DFT results

The (010) surface of CoFe (Cmmm) (8.1 Å film) was studied in RPBE, where its calculated VBM–CBM gap equals 0.0 eV. When bulk CoFe (phase not stated) is measured, the band gap is 0 eV (metallic, no gap).
Within DFT (PBEsol), a (110) film of LiAg<sub>2</sub>Cd (~9 Å thick, outermost Cd replaced by Zn) is found to have an average nearest-neighbor distance of 2.728 angstrom, a geometric thickness (center to center of the outermost atoms) of 7.577 angstrom and a nearest-neighbour distance from a substitution site to the rest of the slab of 2.684 angstrom.
Within HSE06 hybrid DFT, BaSrTi2O6 (P4/mmm) is found to have a calculated VBM–CBM gap of 3.2 eV. In the lab, Ba0.5Sr0.5TiO3 (alloy, Pm-3m) shows an optical gap of 3.05 eV (film, spin-coated at 5500 rpm on Si, annealed at 850 C, Tauc plot from reflectance).
A H<sub>i</sub><sup>×</sup> center in Si<sub>3</sub>Ge<sub>3</sub>N<sub>8</sub> (R3, rhombohedral) (28-atom cell, chemical potentials of the pure elements) was studied in DFT (PBE) (remark: doubtful: it includes the strain energy of another functional's geometry), where its E<sub>f</sub> equals 2.7 eV.
Within DFT (PBEsol), a neutral V-on-Ti antisite in TiVO4 (P1) (36-atom cell) is found to have a N(E) within ~0.4 eV of E<sub>F</sub> of 0.388 states/eV per atom, a DOS spin polarization near E<sub>F</sub> of 79.99 %, a total magnetic moment per cell of 7 μ_B and a largest local spin magnetic moment μ<sub>spin</sub> of 0.823 μ_B.
AlIn7Te2Se3S3 (P3m1) was studied in MACE-MPA-0+D3(BJ) (machine-learned potential), where its modulus of rigidity (Hill average) equals 13.75 GPa, its VRH-averaged elastic modulus E equals 35.10 GPa, its single-crystal elastic constant C11 equals 60.96 GPa, its single-crystal elastic constant C12 equals 24.78 GPa, its single-crystal elastic constant C13 equals 10.95 GPa and its single-crystal elastic constant C33 equals 34.91 GPa.
A Sb<sub>Sn</sub> center in SnGe<sub>6</sub>Si (P3m1, trigonal) (1/4 substitution) was studied in r2SCAN+rVV10 (remark: doubtful), where its N(E) within ~0.4 eV of E<sub>F</sub> equals 0.125 states/eV per atom.
NbZrN<sub>2</sub> (P-6m2, hexagonal) was studied in DFT (PBE) (remark: doubtful: it includes the strain energy of another functional's geometry), where its ΔE<sub>f</sub> equals -1.6 eV/atom.
A (100) slab of Ga<sub>3</sub>PAs<sub>2</sub> (Imm2, orthorhombic) (5.9 Å thick film) was studied in DFT (PBEsol), where its average nearest-neighbor distance equals 2.380 angstrom, its slab thickness d between the centres of the outermost atoms equals 4.481 angstrom and its minimum distance between any two atoms equals 2.324 angstrom.
Within r2SCAN meta-GGA, a (001) film of lead(II) sulfide (PbS) (~15 Å thick) is found to have an E<sub>vac</sub> − E<sub>CBM</sub> of 3.3 eV.
A sheet of HfTaSe<sub>4</sub> (P2/m, monoclinic) (layer count 2) was studied in rev-vdW-DF2, where its N(E) within ~0.2 eV of E<sub>F</sub> equals 0.370 states/eV per atom.
A (10-10) slab of NiPt (R-3m, rhombohedral) (5.4 Å thick film) was studied in DFT (PBEsol), where its N(E) within ~0.2 eV of E<sub>F</sub> equals 1.670 states/eV per atom, its DOS spin polarization near E<sub>F</sub> equals -56.83 % and its largest local spin magnetic moment μ<sub>spin</sub> equals 0.885 μ_B.
Within MACE-MPA-0 (machine-learned potential), WCrGe<sub>2</sub>Si<sub>2</sub> (Amm2, orthorhombic) is found to have an average volume per atom of 14 Å^3/atom.
sodium nitride (Na<sub>3</sub>N) (P6/mmm, hexagonal) was studied in DFT-LDA, where its N(E) within ~0.4 eV of E<sub>F</sub> equals 0.134 states/eV per atom.
RhPt<sub>2</sub> (P-3m1, trigonal) (biaxial ε<sub>∥</sub> = +1.5% in (0001) ∥ {111}_cubic) was studied in WC, where its N(E) within ~0.4 eV of E<sub>F</sub> equals 1.670 states/eV per atom.
Within revPBE, MnP-type nickel monosilicide (Pnma, orthorhombic) is found to have a N(E) within ~0.2 eV of E<sub>F</sub> of 0.260 states/eV per atom.